Formula & Symmetry & System & Theory & Result & experimental value \\
\hline
CSi3 & R3m, #160 & - & LDA & density of states within about 0.2 eV of the Fermi energy 0.190 states/eV per atom; ⟨vF⟩ 7.358 10⁵ m/s & - \\
Mn2CoNiSb2 & R3m, #160 & external pressure of 6 GPa & GGA-PBE & density of states within about 0.2 eV of the Fermi energy 0.336 states/eV per atom; DOS spin polarization near EF 98.92 %; maximum spin magnetic moment on a single atom 3.527 Bohr magnetons & - \\
ZrTaAlC & P-3m1, #164 & - & GGA-PBE & density of states within about 0.2 eV of the Fermi energy 0.331 states/eV per atom & - \\
Pd3Au3Sn2 & Pmm2, #25 & -0.8% (001) biaxial strain & r²SCAN & density of states within about 0.2 eV of the Fermi energy 0.374 states/eV per atom; elastic strain energy 0.801 meV per atom; average in-plane stress (σxx + σyy)/2 (tensile > 0) -0.858 GPa & - \\
AgNiPI & R3m, #160 & - & r²SCAN & density of states within about 0.2 eV of the Fermi energy 0.491 states/eV per atom; ⟨vF⟩ 3.386 10⁵ m/s & - \\
WReTe4 & - & 2D sheet & LDA & density of states within about 0.2 eV of the Fermi energy 0.347 states/eV per atom & - \\
Ag2NiSn & Fm-3m, #225 & - & AM05 & density of states within about 0.2 eV of the Fermi energy 0.495 states/eV per atom; ⟨vF⟩ 6.620 10⁵ m/s & - \\
MoAl2 & P4/mmm, #123 & - & LDA & density of states within about 0.2 eV of the Fermi energy 0.507 states/eV per atom; ⟨vF⟩ 4.190 10⁵ m/s & - \\
B2 CoFe & Pm-3m & - & LDA & density of states within about 0.2 eV of the Fermi energy 0.933 states/eV per atom; ⟨vF⟩ 3.114 10⁵ m/s; DOS spin polarization near EF -65.95 %; maximum spin magnetic moment on a single atom 2.530 Bohr magnetons; relative total energy (P2/c phase taken as zero) -31.79 meV per atom & ordered moment = 2.9 μB (for Fe, ordered alloy, neutron diffraction and magnetometer) \\
AgCu2Sn & Amm2, #38 & +1% (100) biaxial strain & r²SCAN & density of states within about 0.2 eV of the Fermi energy 0.246 states/eV per atom & - \\
HfTaTi2Si4 & Pmm2, #25 & - & GGA-PBE & density of states within about 0.2 eV of the Fermi energy 0.574 states/eV per atom & - \\
NaMoO2 & R-3m, #166 & +1.2% (0001) biaxial strain & GGA-PBE & density of states within about 0.2 eV of the Fermi energy 0.301 states/eV per atom; ⟨vF⟩ 5.897 10⁵ m/s; elastic strain energy 3.329 meV per atom; average in-plane stress (σxx + σyy)/2 (tensile > 0) 4.043 GPa & - \\
ordered Hf0.5Zr0.5Se2 & R-3m, #166 & -3% (0001) biaxial strain & GGA-PBE & density of states within about 0.2 eV of the Fermi energy 0.429 states/eV per atom & - \\
MnRuAs & P-62m, #189 & external pressure of 4.5 GPa & LDA & density of states within about 0.2 eV of the Fermi energy 0.738 states/eV per atom; DOS spin polarization near EF -11.68 %; maximum spin magnetic moment on a single atom 3.223 Bohr magnetons & - \\
In3NPAs & P3m1, #156 & +1.5% [0001] uniaxial strain, lateral dimensions fixed & GGA-PBEsol & density of states within about 0.2 eV of the Fermi energy 0.135 states/eV per atom & - \\
W2Mo2STe7 & - & 2D sheet, biaxial in-plane strain ε = +0.75% & LDA & density of states within about 0.2 eV of the Fermi energy 0.313 states/eV per atom & - \\